DFT results

| crystal | symmetry | method | calculated minimum vertical band gap [eV] |
|---|---|---|---|
| tetragonal AsBaCdF | P4/nmm | GW (G0W0 from HSE06) | 1.947 |